According to r²SCAN, wurtzite Al0.75Sc0.25N with Y on 8.33% of the cation sites ((0001) film at +3% biaxial strain, one quasi-random Al32Sc12Y4N48 cell, uniform polarization reversal through the layered hexagonal structure) (remark: the same calculation in r2SCAN+rVV10 missed its lab check; real films switch at far lower fields) has an E_c,int from the path's maximum slope, forward direction of 14.4 MV/cm and an intrinsic coercive field for backward switching, from the steepest slope of the energy path of 13.0 MV/cm. At the r²SCAN level, a Zr atom occupying a Zn lattice site in rhombohedral ZnInGaO4 [#160] (ordered model, charge +2) shows a minimum principal value of the onsite force-constant tensor Φ_ii of the zirconium atom of 28.6 eV/Å², an intermediate principal value of the onsite force-constant tensor Φ_ii of the zirconium atom of 29.0 eV/Å² and an on-site IFC of Zr (stiffest axis) of 29.0 eV/Å². At the HSE06 on r2SCAN geometries level, an O atom (bonded to 1 In and 3 Zn at 1.92 to 2.13 Å) in amorphous phase of In-Ga-Zn-O with 1:3:6 cation stoichiometry (defect-free, quenched sample 4) (remark: such values missed their lab check; a learned potential made the glass) shows an oxygen-17 quadrupolar coupling C_Q of -3.41 MHz. At the DD-PBE0 level, H at an interstitial site in a-In2O3 (180-atom sample no. 5) (remark: a learned potential made the glass; the activation energy is too high, to judge by measurements) shows an activation energy for long-range migration out of the deepest trap site, charge +1 of 1.39 eV. At the rev-vdW-DF2//r2SCAN+rVV10 level, the reaction O-SiMe2(NMe2)* + H → O-SiMe(NMe2)(CH2)* + H2 (hydrogen abstraction by a radical; following O-H* + SiMe2(NMe2)2 → O-SiMe2(NMe2)* + HNMe2; the grafted Si is bonded to one O of the surface) on α-cristobalite SiO2(101) terminated by 4.9 non-geminal single silanol groups per nm² (1.63 nm² cell) (remark: not checked against measurements) shows an E_ads before reaction (negative = bound) of -0.09 eV, an E_rxn (separated products vs. separated reactants) of -0.16 eV, an E(adsorbed products) − E(separated reactants), before desorption of -0.23 eV and a desorption energy E_des (gaseous product) of 0.08 eV. According to r2SCAN on r2SCAN+rVV10 geometries, the reaction Si-H + HF → Si-F + H2 of one molecule with one Si-H bond in a-SiCN:H with 39 at.% H (modeled as Si36N22C28H54) (at one 1.47 Å bond picked as typical, with the attacked Si bonded to 1 H and 3 N, and the leaving H to 1 Si) (remark: the same calculation in r2SCAN+rVV10 missed its lab check on reaction energies; the glass is a bond-switching model) has an energy of reaction (referenced to the free gas and pristine glass, with the byproduct desorbed to the gas phase, negative when favorable) of -1.48 eV. At the r²SCAN level, an In atom (bonded to 6 O; 3.36 Å from the defect) at interstitial H (charge -1; as H on metal; nearest metals In at 1.9 Å, In at 2.0 Å, Ga at 3.0 Å, In at 3.1 Å and In at 3.4 Å) in amorphous In-Ga oxide (In:Ga = 3:1) (remark: not checked against measurements; a learned potential made the glass; usually not the lowest form at this charge; includes a lasting rearrangement of the glass; without the cell's charged background, about 0.2 eV higher per unit of positive charge; with the core hole its sign may differ) shows an initial-state chemical shift of the In 1s binding energy from its mean in the defect-free film of -0.68 eV and an initial-state In 1s core-level binding energy shift relative to the same atom in the defect-free structure of -0.10 eV. According to HSE06 on r2SCAN geometries, an O vacancy holding two H (charge +1; as H2; the missing O was bonded to 2 Ga and 2 Zn; nearest metals Ga at 1.9 Å, Zn at 2.4 Å, Zn at 3.0 Å, Zn at 3.0 Å and Ga at 3.1 Å) in amorphous ternary oxide containing gallium and zinc in a mole ratio of 1 to 1 (remark: not checked against measurements; a learned potential made the glass; this form is never the stable one in HSE06) has an rms width of the whole ESR spectrum from In, Ga and H hyperfine coupling of 56.5 mT, a standard deviation of the full EPR spectrum due to In, Ga and H hyperfine splittings excluding the largest-contributing nucleus of 10.6 mT and a spin PR (fraction of the ~160-atom supercell) of 0.040. According to r²SCAN, polar orthorhombic (Pca21) Hf0.5Zr0.5O2 with Cr on 18.8% of the cation sites and compensating vacancies on 4.69% of the O sites (stress-free, one quasi-random Hf13Zr13Cr6O61 cell) has an average clamped static dielectric constant of 23.4, a clamped static relative permittivity along a (long axis) of 20.5, a clamped static relative permittivity along b of 23.5 and a low-frequency dielectric constant along [001], the polar axis, at constant strain of 26.3. At the ωB97X-D3(BJ) level, the gas-phase oxidative addition Pt(CH3)2 + HCl → PtH(CH3)2Cl shows a q_Hirshfeld(Pt) in the product of 0.42 e. According to RPBE-D3//r2SCAN+rVV10, HBr on the hydroxylated (0001) surface of hexagonal La2O3 carrying 10.0 OH groups per nm² (coverage 0.83 per nm², reacted: split into Br (on La) and H (on O), 1 Br-H bond opened) (remark: not checked against measurements; one of several forms of this termination; the surface is metastable, as it has a lower form; other products may be lower) has an energy change on reactive adsorption of the gas-phase molecule (negative if exothermic) of -2.21 eV. According to HSE06+rVV10 on r2SCAN+rVV10 geometries, Mg (single atom) / free-standing 1L h-BN with one V_B (remark: the same calculation in r2SCAN+rVV10 missed its lab check) has an adsorption energy at the most stable site, relative to the isolated atom (positive = bound) of 6.00 eV, a transition-state energy for penetration relative to the free atom of -4.65 eV, an energy of the lowest-energy site referenced to the adatom on the pristine sheet of -5.84 eV and an energy of the penetration transition state referenced to the adatom on the pristine sheet of -4.49 eV. According to a mean-field microkinetic model on rev-vdW-DF2 (worse than guessing on published processes), thermal ALD of RuAl on Al-terminated RuAl(100) from Ru(chd)(CO)3, then Al(CH3)3 (doses: 10 Pa for 2 s then 100 Pa for 10 s, with 5 s purges, chd: 1,3-cyclohexadiene) (remark: this model missed its lab check; growth from the precursor alone may be false; the model has no sink for the precursor's carbon, so any that stays limits growth; unlimited, CVD-like growth from an endless supply of gas, off the film's composition, with solid C favoured; the co-reactant alone keeps depositing its own metal) has a net growth per cycle (GPC) of Al at 400 °C of 3.7 atoms/nm² and a net growth per cycle (GPC) of Ru at 400 °C of 0.17 atoms/nm². At the HISS level, a Ca atom occupying an Al lattice site in AlN (net spin 1 μB at charge 0 and 0 μB at charge -1) (remark: such values missed their lab check) shows a vertical emission energy for recombination of a conduction band electron with the defect in charge state 0 of 4.21 eV, a vertical photoionization energy for electron emission from charge state -1 of 6.05 eV, a vertical photoluminescence energy for hole capture at charge -1 of 0.57 eV and a vertical photoionization energy for hole emission from charge state 0 of 2.40 eV. According to RPBE//rev-vdW-DF2, the dissociation of adsorbed AlClF into adsorbed AlCl and F on the Al/Co-terminated CoAl(110) surface (remark: this method puts whole depositions too far uphill) has a reaction energy relative to isolated adsorbed species, without coadsorbate interactions of 0.53 eV. At the rev-vdW-DF2//r2SCAN+rVV10 level, the reaction O-H* + Ru(C6H6)(chd) → O-Ru(chd)(C6H6·H)* (Ru(C6H6)(chd) = (benzene)(1,3-cyclohexadiene)ruthenium) on amorphous Ta2O5 with 4.7 OH/nm² (1.27 nm² cell) (remark: not checked against measurements; one patch of a glass that a learned potential made; the slab has a lower form) shows a reaction energy before product desorption, relative to the separated reactants, with the surface annealed of -0.42 eV.